Computed values

According to r²SCAN+rVV10, BiMgSe₂I [C2/m] has a V/N of 28.0 Å^3/atom. According to r²SCAN+rVV10, Ra₂BiAcO₆ [Fm3̄m] has a V/N of 18.2 Å^3/atom.